First-principles data

| Crystal | Symmetry | Case | Method | Remark | Result |
|---|---|---|---|---|---|
| intermediate local minimum on the gas-phase silylation path from IrCl(CO)3 + SiHCl3 to Ir(SiCl3)(CO)3 + HCl | - | 2S+1 = 1, sole reacting bonds present: Ir–Cl (reactant side), Ir–Si (product side) | ωB97X-D3(BJ) | - | separation of the hydrogen and chlorine atoms between which the reaction forms a bond 2.92 Å; Mayer bond index of the H-Cl bond that the reaction creates 0.00 |
| hexagonal gallium mononitride | - | beryllium-zinc pair (BeGa–ZnGa), net spin moment: 1 μB for charge +1, 0 μB for charge 0 | DFT (r2SCAN) | one charge is never the lowest (negative U); such energies were too low in their lab check | vertical PL energy, conduction band electron captured by the defect at q = +1 1.28 eV; vertical optical ionization energy, hole to the valence band, initial charge state +1 1.08 eV |
| the transition state of the gas-phase protolysis Ti(CH3)Cl3 + (CH3)2NNH2 → Ti(CH3N(CH3)NH)Cl3 + CH4 | - | singlet path | ωB97X-D3(BJ) | - | Ti-C distance (breaking bond) 2.33 Å; Ti–C Mayer BO (bond being broken) 0.69; H-N distance (breaking bond) 1.20 Å; H–N Mayer BO (bond being broken) 0.45; distance between the Ti and N atoms of the bond being made 2.05 Å; Mayer's bond order for the nascent titanium-nitrogen bond 0.98 |
| bare GaP(110) | - | etch step *Ga + *PH2 + HBr(g) → *Ga-Br + PH3(g) (HBr turning PH2 into PH3; once the site has reacted with 2 HBr), 1.25 nm² cell | RPBE//r2SCAN+rVV10 | not checked against measurements; a higher saddle may lie on the way; the saddle covers only a later part of the step | intrinsic activation energy (relative to the adsorbed reactant) 0.71 eV; transition state energy with respect to the separated reactants 0.81 eV |
| diamond-cubic germanium | Fd-3m, #227 | antimony-vacancy pair (SbGe–VGe), at the measured lattice, charge -1, spin 1, about C3v symmetry, nucleus: Ge with 3 Ge at 2.48 to 2.50 Å, with the most spin, mean of 3 alike | DD-PBE0 on HSE06 geometries | the ground state is unsure; probably depends on the cell's size | N↑ − N↓ in the atom's Voronoi cell 0.181 electrons |
| HfSiO4 | I41/amd | Sn on Hf's site, charge +1, spin 1/2, about C1 symmetry, nucleus: O with 1 Si at 1.60 Å and 2 Hf at 2.11 to 2.26 Å, 2.63 Å from the atom with the most spin | r2SCAN on HSE06 geometries | in a test radical the isotropic part was over 25% off the all-electron value | a_iso(¹⁷O) -3.16 MHz; ¹⁷O dipolar hyperfine coupling T (A∥ = a_iso + 2T) -6.55 MHz |
| aminated monoclinic HfO2(001), with 3.8 bridging NH2 and 3.8 bridging OH per nm² | - | O atom (in OH; bonded to H, and to 2 Hf of the surface) of reacted H2O (split into OH (on Hf) and H (on N)), coverage 0.95 per nm² | r2SCAN ΔSCF on r2SCAN+rVV10 geometries | its lab check passed, but had no case like this; the surface is metastable, as it has a lower form; other products may be lower | O 1s BE (vs. E_vac of the adsorbate-free surface, one-point calibration to experiment) 535.90 eV; O 1s BE shift from the substrate signal 1.19 eV; initial-state term of ΔE_B(O 1s) relative to the substrate line 0.09 eV; core-hole screening contribution to the O 1s BE shift relative to the substrate signal 1.10 eV |
| surface reaction SiClN(CH3)2_ads → N(CH3)2_ads + SiCl_ads at the Si/Ti-terminated (0001) surface of Ti5Si3 | - | - | RPBE//rev-vdW-DF2 | the program warned about an electronic state | reaction barrier measured from the adsorbed reactant 1.22 eV |
| NH2/NH-terminated β-Si3N4(0001) (6.0 NH2 nm⁻², 6.0 NH nm⁻²) | - | band of the wag of NH2 bonded to Hf and Si (mixed with the twist of NH2 bonded to Hf and Si; the highest in wavenumber of 3 such; one mode per cell) at the reacting site before the step N-HfCl3* + N2H4 → N-HfCl2(NHNH2)* + HCl (earlier: HfCl4 binds at N-H and loses Cl as HCl), supercell cross-section 1.5 nm² | r2SCAN+rVV10 | - | contrib. of named motion to band 65 % |
| W2C (tungsten hemicarbide) | P-31m, #162 | Mn_i migration | optB86b-vdW on r2SCAN geometries | not checked against measurements; a lower path may be missing | migration energy in the (001) plane 1.04 eV; upper bound on the barrier to 3D long-range migration, E_m 1.19 eV; transition-state solution energy of Mn, highest saddle, vs. elemental bulk Mn 4.65 eV |
| ordered Hf0.5Zr0.5O2 | Pc, #7 | nitrogen-tantalum pair (NO–TaHf), polar orthorhombic phase, Hf and Zr in alternate (001) planes, charge +1, spin 1/2, on the O site with 2 Hf and 1 Zr at a mean 2.11 Å, about C1 symmetry, nucleus: Zr with 6 O at 2.03 to 2.26 Å and 1 N at 2.28 Å, 2.28 Å from the atom with the most spin | hybrid DFT (HSE06) | this charge is never the stable one | N↑ − N↓ in the atom's Voronoi cell -0.007 electrons; s contribution to the site's PAW-sphere spin magnetisation -0.002 electrons; d-orbital spin population in the atom's PAW sphere -0.007 electrons |
| H_i near the amorphous-SiO2/β-Ga2O3(010) heterointerface | - | 1.6 Å deep in the amorphous SiO2 measured from interface #2, number of bonds: 1 to O for charge +1 e, 1 to Ga for charge -1 e | hybrid DFT (HSE06) | one site in one model; its depth differs with its charge | integrated spin density in charge state -1 0.00 μB; shortest interatomic distance from the H atom to a bonded neighbour, Ga, charge state -1 1.529 Å; IAO charge of the H atom, charge state -1 -0.10 e |
| near-interface oxygen vacancy in a-Al2O3/a-SiO2 | - | 5.2 Å deep in a-Al2O3, measured from interface 1 | hybrid DFT (HSE06) | one site in one model; a metastable level; the glass itself may hold the carrier; a nearby site is lower; a lower state of another sort isn't counted; includes a wider rearrangement of the stack; a lower structure may be missing; this method missed its lab check | ε(+2/+1) − E_VBM, a-Al2O3 4.70 eV |
| N2H4 adsorbed on Ru(0001) precovered with 1.3 cod per nm² | - | 1.59 nm² cell, cod: 1,5-cyclooctadiene | rev-vdW-DF2 | - | net QTAIM charge on the adsorbate 0.12 e; adsorbate-induced work function change -0.52 eV; highest-frequency harmonic mode of the adsorbate 3341 cm^-1 |
| decomposition of CH3CH2OH* to CH2CH2OH* + H* on the (110) surface of molybdenum precovered with ethylbenzene at 1.7 molecules per square nanometer | - | 1.75 nm² cell, PhEt: ethylbenzene | harmonic transition-state theory on RPBE//rev-vdW-DF2 | the search may have missed a lower arrangement of the layer; the reactant is unbound in this method, so this means little | decadic logarithm of the forward rate coefficient in s⁻¹ at 200 °C 2.4; decadic logarithm of the forward rate coefficient in s⁻¹ at 300 °C 4.0; decadic logarithm of the forward rate coefficient in s⁻¹ at 400 °C 5.1 |
| Co substituting for Ru at the coincidence interface of RuAl(110) with N-terminated TiN(111) | - | preferred site, area per solute 1.64 nm², surface cell ratio 13:21, relative rotation 11.3°, residual TiN strain 1.7% / -1.2% | DFT (r2SCAN) | an idealized interface, with no sites tried inside the TiN | d_min(Co-N) at the Co solute 1.89 Å; d_min(Co-Al) at the Co solute 2.48 Å; Co solute charge from Bader analysis -0.63 e; Hirshfeld-projected local moment on the Co impurity atom 1.11 μB; atomic volume of the Co solute (Voronoi) 11.9 Å³ |
| gaseous SbH2(OSiMe3) | - | name: dihydrido(trimethylsiloxo)antimony | ωB97X-D3(BJ) | - | Hirshfeld charge on Sb 0.37 e; q_Hirshfeld of each terminal H on the central Sb -0.06 e; Hirshfeld charge on the OSiMe3 ligand -0.24 e |
| F-covered AlN(0001) (3 F per 4 topmost Al) | - | surface Al atom (bonded to H and 3 N; 1.9 Å below the adsorbate-free surface's top heavy atom) beside intact adsorbed SiH4, surface coverage 1.00 nm⁻² | HSE06 ΔSCF on r2SCAN+rVV10 geometries | its lab check passed, but had no case like this; the slab has an unscreened polarization field; the slab's own field lowers the top's lines by roughly 0.55 eV against the substrate's; its calibration, in a metal, may not carry over; a bond of the surface opens | Al 2p3/2 BE (vs. E_vac of the adsorbate-free surface, one-point calibration to experiment) 80.34 eV |
| CoSi2 (cobalt disilicide) | Fm-3m, #225 | aluminum atoms randomly occupying silicon lattice sites, Si-site fraction 9%, overall site fraction 5.8/100 | DFT (PBEsol) | - | density 5.03 g/cc; volume change relative to the perfect crystal with the same number of lattice sites (uncertainty at least 0.5 percentage points) 1.2 % |
| MgO (magnesium monoxide) | Fm-3m, #225 | sodium-titanium pair (NaMg–TiMg), charge -1, spin 1, about C2v symmetry, nucleus: Na with 6 O at 2.21 to 2.23 Å, part of the defect, 2.96 Å from the atom with the most spin | PBEsol on HSE06 geometries | the isotropic part lacks core polarization | ²³Na isotropic hyperfine coupling constant 0.23 MHz; axial component (A∥ − A_iso)/2 of the sodium-23 hyperfine tensor 0.73 MHz |
| layered hexagonal phase of GaN containing beryllium at 4.17% and silicon at 4.17% of the cation sites, constrained to stay flat | - | zero external stress, random alloy modelled by one Ga44Be2Si2N48 SQS | DFT (PBEsol) | not checked against measurements | a 3.274 Å; c 4.729 Å |
| otherwise clean GaAs(001) with the β2(2×4) reconstruction | - | reaction SH* → S* + H* (decomposition of an adsorbed fragment; the group's H moves to a surface As atom that is three or more bonds from its site, and its S atom bonds to a surface Ga atom that is two bonds from its site) at a threefold atom at the trench's edge and the dimer atom that it bears (Ga-SH and As-H), periodic surface cell, 2.55 nm² | transition-state theory on HSE06-D3(BJ)//r2SCAN+rVV10 | r2SCAN+rVV10 missed its lab check on barriers | log10 of the rate coefficient for crossing the barrier, in s⁻¹, at 400 °C 5.0; log10 of the rate coefficient for crossing the barrier, in s⁻¹, at 550 °C 6.2; log10 of the rate coefficient for crossing the barrier, in s⁻¹, at 700 °C 7.0 |
| grain-boundary Ru in fcc Cu (Σ7 twist, (111) plane) | - | on the Cu site under the strongest compression, 1 solute/1.16 nm² | DFT (r2SCAN) | this method missed its lab check | segregation energy relative to a substitutional site in bulk Cu (negative = favorable segregation) 0.02 eV |
| amorphous Ga-Zn oxide (Ga:Zn = 1:2) | - | O atom (bonded to 4 Zn; 3.13 Å from the defect) at an O vacancy (charge 0; the missing O was bonded to 2 Ga and 2 Zn; nearest metals Ga at 1.5 Å, Zn at 1.5 Å, Ga at 1.9 Å, Zn at 2.9 Å and Ga at 3.5 Å) | LAK on r2SCAN geometries | such values missed their lab check; a learned potential made the glass | NQCC C_Q for ¹⁷O -2.53 MHz |